Computed values

| compound | space group | system | theory | ρ × λ parallel to the c axis [10⁻¹⁶ Ω m²] |
|---|---|---|---|---|
| Ti4HfRu | P4/mmm | - | r2SCAN | 18.84 |
| Ni2PtSc3 | P4/mmm, No. 123 | - | PBEsol | 8.195 |
| Al2ZnPtLa | I4mm, No. 107 | with the lattice vectors of SrPtZnAl2 | PBEsol | 20.47 |
| Zn2RuZr2 | I4/mmm, No. 139 | - | r2SCAN | 29.69 |
| ordered Sr0.5Ca0.5AuZn | P-3m1, No. 164 | - | r2SCAN | 38.07 |
| PdRuP | P4/nmm, No. 129 | with the lattice vectors of CoPdP | r2SCAN | 14.92 |
| AuB3 | P-6m2, No. 187 | - | PBEsol | 30.46 |
| SnCd2LaGe | I4mm, No. 107 | with the lattice vectors of LaAg2SnGe | r2SCAN | 8.529 |
| Cu4Ru | I4/mmm, No. 139 | - | r2SCAN | 12.52 |
| ZnPd5 | P-62m, No. 189 | - | r2SCAN | 20.46 |
| IrLaSb | P63/mmc, No. 194 | - | r2SCAN | 12.17 |
| Cu3ScY2 | P4/mmm, No. 123 | - | r2SCAN | 13.31 |